Calculated properties

Q: What does PBEsol give for Si diffusion along the Rh(111)/Ti-terminated TiN(111) coincidence interface (commensurate 16:13 interface supercell, rotated 13.9°, TiN strained -0.4%/-0.4%) (remark: the same calculation in r2SCAN missed its lab check; an idealized interface)?
A: The relative energy of substitutional Si, referenced to the most stable Si state there is 0.00 eV and the energy of the Si–vacancy pair on the Rh lattice sites above the Si ground-state configuration there is 1.35 eV.